DFT results

The reaction O-H* + Si2Cl6 → O-Si(SiCl3)Cl2* + HCl at a full inhibitor layer of (dimethylamino)trimethylsilane (bound by SiMe3(NMe2) + H* → SiC3H9* + C2H7N; 2.8 per nm²), less one molecule per cell, on amorphous SiO2 with 4.1 OH per nm² (1.45 nm² cell, gas at 10 Pa) was studied in transition-state theory on r²SCAN+rVV10 (remark: not checked against measurements; one patch of a glass that a learned potential made; the slab has a lower form; with estimated vibrations), where its Arrhenius E_a of the reaction from the adsorbed state at 400 °C equals 1.17 eV, its log10 A (s⁻¹), reaction from the adsorbed state, 400 °C equals 11.7, its log10 of the rate constant from the adsorbed state in s⁻¹ at 400 °C equals 2.9, its lg(k_rev/s⁻¹), T = 400 °C equals 4.7 and its base-10 logarithm of the reactive sticking coefficient, 400 °C equals -10.8.